Within r²SCAN+rVV10 + harmonic transition-state theory on rescaled r²SCAN geometries and vibrations, interstitial hydrogen diffusion in iridium oxide (IrO₂) (P4₂/mnm) (no tunneling, in the fastest direction, along [001], under 1 bar of H2, as if the solution stayed dilute and no compound formed) (remark: not checked against measurements) is found to have a base-10 logarithm of the permeability in atoms per meter per second at 100 °C of 6.6, a base-10 logarithm of the permeability in atoms per meter per second at 400 °C of 12.4 and a base-10 logarithm of the permeability in atoms per meter per second at 800 °C of 15.1.
Interstitial bromine diffusion in Mo (Im3̄m) (under 1 bar of Br2, as if the solution stayed dilute and no compound formed) was studied in r²SCAN+rVV10 + harmonic transition-state theory on rescaled r²SCAN geometries and vibrations (remark: not checked against measurements; the small cell strains the interstitial, raising its energy; the small cell strains the saddle, raising its energy; rough, as the barrier is comparable to kT), where its base-10 logarithm of the permeability in atoms per meter per second at 100 °C equals -99.7, its base-10 logarithm of the permeability in atoms per meter per second at 400 °C equals -47.8 and its base-10 logarithm of the permeability in atoms per meter per second at 800 °C equals -23.6.
Within r²SCAN + harmonic transition-state theory, interstitial chlorine diffusion in ruthenium silicide (RuSi) (Pm3̄m) (under 1 bar each of HCl and H2, as if the solution stayed dilute and no compound formed) (remark: not checked against measurements; the small cell strains the interstitial, raising its energy; the small cell strains the saddle, raising its energy) is found to have a base-10 logarithm of the permeability in atoms per meter per second at 100 °C of -126.5, a base-10 logarithm of the permeability in atoms per meter per second at 400 °C of -62.5 and a base-10 logarithm of the permeability in atoms per meter per second at 800 °C of -32.7.
Within r²SCAN+rVV10 + harmonic transition-state theory on rescaled r²SCAN geometries and vibrations, interstitial fluorine diffusion in molybdenum silicide (Mo₃Si) (Pm3̄n) (under 1 bar each of HF and H2, as if the solution stayed dilute and no compound formed) (remark: not checked against measurements) is found to have a base-10 logarithm of the permeability in atoms per meter per second at 100 °C of -50.8, a base-10 logarithm of the permeability in atoms per meter per second at 400 °C of -20.3 and a base-10 logarithm of the permeability in atoms per meter per second at 800 °C of -6.0.
Interstitial carbon diffusion in titanium silicide (TiSi) (Pnma) (in the fastest direction, along [010], under 1 bar each of CH4 and H2, as if the solution stayed dilute and no compound formed) was studied in r²SCAN + harmonic transition-state theory (remark: not checked against measurements; reaching this path from the most stable site may cost more), where its base-10 logarithm of the permeability in atoms per meter per second at 100 °C equals -28.1, its base-10 logarithm of the permeability in atoms per meter per second at 400 °C equals -3.4 and its base-10 logarithm of the permeability in atoms per meter per second at 800 °C equals 8.4.
Interstitial oxygen diffusion in Ag (Fm3̄m) (under 1 bar each of H2O and H2, as if the solution stayed dilute and no compound formed) was studied in r²SCAN+rVV10 + harmonic transition-state theory on rescaled r²SCAN geometries and vibrations (remark: the same calculation in r2SCAN missed its lab check on diffusivities), where its base-10 logarithm of the permeability in atoms per meter per second at 100 °C equals -17.7, its base-10 logarithm of the permeability in atoms per meter per second at 400 °C equals -0.6 and its base-10 logarithm of the permeability in atoms per meter per second at 800 °C equals 7.5.
Interstitial sulfur diffusion in TiAl intermetallic (P4/mmm) (in the fastest direction, along [001], under 1 bar each of H2S and H2, as if the solution stayed dilute and no compound formed) was studied in r²SCAN+rVV10 + harmonic transition-state theory on rescaled r²SCAN geometries and vibrations (remark: not checked against measurements; run without spin, though r2SCAN would give the crystal moments), where its base-10 logarithm of the permeability in atoms per meter per second at 100 °C equals -12.7, its base-10 logarithm of the permeability in atoms per meter per second at 400 °C equals 2.0 and its base-10 logarithm of the permeability in atoms per meter per second at 800 °C equals 9.0.
Within r²SCAN + harmonic transition-state theory, interstitial chlorine diffusion in W (Im3̄m) (under 1 bar each of HCl and H2, as if the solution stayed dilute and no compound formed) (remark: not checked against measurements) is found to have a base-10 logarithm of the permeability in atoms per meter per second at 100 °C of -112.4, a base-10 logarithm of the permeability in atoms per meter per second at 400 °C of -54.8 and a base-10 logarithm of the permeability in atoms per meter per second at 800 °C of -28.1.
Within r²SCAN + harmonic transition-state theory, interstitial nitrogen diffusion in Zr (P6₃/mmc) (in the fastest direction, nearly isotropic, under 1 bar each of NH3 and H2, as if the solution stayed dilute and no compound formed) (remark: this method missed its lab check on diffusivities; beyond the dilute limit, so only a formal value) is found to have a base-10 logarithm of the permeability in atoms per meter per second at 100 °C of 38.0, a base-10 logarithm of the permeability in atoms per meter per second at 400 °C of 31.7 and a base-10 logarithm of the permeability in atoms per meter per second at 800 °C of 29.1.
S migration by the interstitial mechanism in NiAl (Pm-3m) (under 1 bar each of H2S and H2, as if the solution stayed dilute and no compound formed) was studied in r²SCAN+rVV10 + harmonic transition-state theory on rescaled r²SCAN geometries and vibrations (remark: not checked against measurements; the small cell strains the saddle, raising its energy), where its base-10 logarithm of the permeability in atoms per meter per second at 100 °C equals -43.7, its base-10 logarithm of the permeability in atoms per meter per second at 400 °C equals -15.4 and its base-10 logarithm of the permeability in atoms per meter per second at 800 °C equals -2.1.
Interstitial fluorine diffusion in tantalum nitride (TaN) (P6̄m2) (in the fastest direction, along [001], under 1 bar of F2, as if the solution stayed dilute and no compound formed) was studied in RPBE + harmonic transition-state theory on rescaled r²SCAN geometries and vibrations (remark: not checked against measurements; a lower path may have been missed), where its base-10 logarithm of the permeability in atoms per meter per second at 100 °C equals -48.7, its base-10 logarithm of the permeability in atoms per meter per second at 400 °C equals -19.1 and its base-10 logarithm of the permeability in atoms per meter per second at 800 °C equals -5.3.
Interstitial boron diffusion in Al₃Sc intermetallic (Pm3̄m) (under 1 bar each of B2H6 and H2, as if the solution stayed dilute and no compound formed) was studied in r²SCAN + harmonic transition-state theory (remark: not checked against measurements), where its base-10 logarithm of the permeability in atoms per meter per second at 100 °C equals -15.2, its base-10 logarithm of the permeability in atoms per meter per second at 400 °C equals 4.0 and its base-10 logarithm of the permeability in atoms per meter per second at 800 °C equals 12.9.
Br migration by the interstitial mechanism in Rh (Fm-3m) (under 1 bar each of HBr and H2, as if the solution stayed dilute and no compound formed) was studied in RPBE + harmonic transition-state theory on rescaled r²SCAN geometries and vibrations (remark: not checked against measurements; the small cell strains the interstitial, raising its energy; the small cell strains the saddle, raising its energy), where its base-10 logarithm of the permeability in atoms per meter per second at 100 °C equals -98.3, its base-10 logarithm of the permeability in atoms per meter per second at 400 °C equals -46.8 and its base-10 logarithm of the permeability in atoms per meter per second at 800 °C equals -22.8.
Within RPBE + harmonic transition-state theory on rescaled r²SCAN geometries and vibrations, interstitial oxygen diffusion in titanium boride (TiB₂) (P6/mmm) (in the fastest direction, within the (001) plane, under 1 bar each of H2O and H2, as if the solution stayed dilute and no compound formed) (remark: not checked against measurements) is found to have a base-10 logarithm of the permeability in atoms per meter per second at 100 °C of -57.6, a base-10 logarithm of the permeability in atoms per meter per second at 400 °C of -23.1 and a base-10 logarithm of the permeability in atoms per meter per second at 800 °C of -6.9.
Within r²SCAN+rVV10 + harmonic transition-state theory on rescaled r²SCAN geometries and vibrations, interstitial iodine diffusion in CuAl₂ intermetallic (I4/mcm) (on the way I takes a site of Al and pushes that atom out, in the fastest direction, along [001], under 1 bar each of HI and H2, as if the solution stayed dilute and no compound formed) (remark: not checked against measurements; the small cell strains the interstitial, raising its energy; the small cell strains the saddle, raising its energy; the whole cell distorts at a saddle, so it may depend much on the cell's size; one saddle of the network is mostly a move of host atoms, with an assumed prefactor) is found to have a base-10 logarithm of the permeability in atoms per meter per second at 100 °C of -53.6, a base-10 logarithm of the permeability in atoms per meter per second at 400 °C of -22.3 and a base-10 logarithm of the permeability in atoms per meter per second at 800 °C of -7.6.
Interstitial boron diffusion in rhodium silicide (RhSi) (Pnma) (in the fastest direction, along [100], under 1 bar each of B2H6 and H2, as if the solution stayed dilute and no compound formed) was studied in r²SCAN + harmonic transition-state theory (remark: not checked against measurements; beyond the dilute limit, so only a formal value), where its base-10 logarithm of the permeability in atoms per meter per second at 800 °C equals 17.3.